First-principles data

[DFT (PBEsol)] 2H-SiC (P63mc), B substituting for C, 1 in 18: substitution energy = 2.2 eV
[DFT (PBE)] Ga4AlP5 (Imm2): lattice constant a = 3.895 Å, lattice constant b = 19.46 Å, lattice constant c = 5.500 Å, density = 3.671 g/cm³, mean distance to the nearest neighbour = 2.381 Å, mean distance from P to its 4 nearest neighbours = 2.383 Å
[DFT (PBEsol)] Ge2Si3 (Cm), Mg substituting for Si (next to 1 Ge and 3 Si), 1 in 18: lattice constant a = 6.795 Å, lattice constant b = 19.71 Å, lattice constant c = 3.944 Å, mean distance from the doped site to its 4 nearest neighbours = 2.559 Å, change in volume per atom = 1.790 %
[PBE+D3(BJ)] ZnSiS3 (R3m), sheet, 3 layers (remark: doubtful): work function = 6.4 eV
[PW91] (101̄0)-oriented hexagonal ordered Cd₀.₅Zn₀.₅S surface (P6₃mc), 3.5 Å slab (remark: doubtful: it includes the strain energy of another functional's geometry): surface energy = 0.3 J/m2
[PBE0@PBE] (100)-oriented orthorhombic Ga₃PAs₂ surface (Imm2), 8.0 Å slab: electron affinity = 3.3 eV
[DFT (PBE)] (001)-oriented bcc elemental iron surface (Im3̄m), 9.9 Å slab: surface energy = 2.5 J/m2 [experiment: Fe (δ, Im-3m): mean surface energy 1.91 J/m² (at melting point, in argon, zero creep)]
[DFT-LDA] orthorhombic SnPbO₂ (Imma), freestanding sheet, 2-layer slab: ionization potential = 4.6 eV
[DFT (PBEsol)] orthorhombic ordered Hf₀.₇₅Zr₀.₂₅O₂ (Pmm2): lattice constant a = 3.572 Å, lattice constant b = 7.142 Å, lattice constant c = 5.169 Å
[DFT (PBEsol)] triclinic NbTaSc₂O₈ (P1): hole mass (harmonic mean over directions) = 3.711 m_e, energy of mixing from ScTaO4 and ScNbO4 in the Pc structure = 0.503 meV/atom
[DFT (PBEsol)] tetragonal CoYSrO₄ (I4mm): lattice constant a = 3.698 Å, lattice constant c = 11.87 Å
[LAK] rhombohedral NbTaNa₂S₆ (R3) (remark: doubtful: it includes the strain energy of another functional's geometry): formation energy = -1.2 eV/atom
[optB88-vdW] SnZrHfSe₂S₄, freestanding sheet: energy of mixing from HfZrSnSe6 and HfZrSnS6 as such sheets = -1.502 meV/atom
[DFT (PBE)] InPd₂Sb, thin film exposing the (100) face, ~8 Å thick, indexed on the ordered crystal's axes, outermost In replaced by Al: work function = 4.6 eV
[DFT-LDA] PdPtPb8 (C222): calculated band gap = 0.0 eV
[PET-OMat-S (machine-learned potential)] monoclinic ordered PbSi₁.₅Ge₂.₅ (C2): formation energy = 0.2 eV/atom
[DFT (PBE)] (110)-oriented orthorhombic HfGeTe₄ surface (Cmc2₁), 3.8 Å slab: mean distance to the nearest neighbour = 2.695 Å, distance between the film's outermost nuclei = 4.435 Å, shortest distance between two atoms = 2.622 Å
[DFT (PBEsol)] cubic ordered Sc₀.₇₅In₀.₂₅N (Pm3̄m): calculated band gap = 0.4 eV
[PBE0@PBE] monoclinic MoW₃S₇Te (Cm), freestanding sheet, 2-layer slab: calculated smallest direct gap = 2.474 eV
[revTPSS] orthorhombic AlB₂N₂P (Imm2), neutral vacant nitrogen site (next to 4 B), 30-atom host supercell: density of states within about 0.4 eV of the Fermi level = 0.205 states/eV per atom
[DFT (PBE)] orthorhombic ScTaO₄ (scandium orthotantalate) (Cmmm): lattice constant a = 6.699 Å, lattice constant b = 6.921 Å, lattice constant c = 3.132 Å
[HSE06@PBE] cubic AlN (aluminium nitride) (F4̄3m), (110) surface, 4.6 Å slab: electron affinity = 3.1 eV [experiment: AlN (phase not stated): electron affinity 1.9 eV (clean surface, approximate)]
[DFT (PBEsol)] hexagonal Pd₅Ca (P6/mmm), strontium-on-calcium substitution, 1 of 6 replaced: lattice constant a = 5.270 Å, lattice constant c = 4.388 Å, mean distance from the doped site to its 18 nearest neighbours = 3.319 Å, change in volume per atom = 0.556 %
[r2SCAN meta-GGA] tetragonal Ir₃Pa (P4/mmm), ε_biaxial = +2.4%, strain plane (001): density of states within about 0.4 eV of the Fermi level = 0.517 states/eV per atom
[PBE+D4] tetragonal ordered AlP₀.₅As₀.₅ (P4̄m2): electron effective mass = 0.29 m_e
[DFT (PBEsol)] cubic diamond (carbon), boron on a lattice site, 1 of 54 replaced: substitution energy = 1.3 eV
[PET-MAD-S 1.6 (machine-learned potential)] cubic ordered Hf₀.₇₅Ti₀.₂₅C (Pm3̄m), nitrogen-on-carbon substitution (next to 4 Hf and 2 Ti), 1 of 16 replaced: substitution energy = -2.3 eV
[HSE06@PBE] wurtzite AlP (P63mc): calculated band gap = 2.7 eV [experiment: AlP (phase not stated): band gap 2.45 eV (approximate)]
[RPBE] cubic ordered Mg₀.₂₅Cd₀.₇₅O (P4̄3m): volume = 16 Å³/atom
[PET-OMat-S (machine-learned potential)] orthorhombic TiHfGe₂Si₂ (F222): bulk modulus = 122 GPa
[DFT (PBEsol)] monoclinic SnSi₂Ge₃ (Cm), phosphorus-on-germanium substitution (site 6 of 6), 4.17% P-doped: lattice constant a = 17.65 Å, lattice constant b = 4.045 Å, lattice constant c = 8.100 Å, mean distance from the doped site to its 4 nearest neighbours = 2.446 Å, change in volume per atom = -0.176 %
[DFT (PBE)] (010)-oriented monoclinic GaInPAs surface (Cm), 10.3 Å slab: electron affinity = 4.0 eV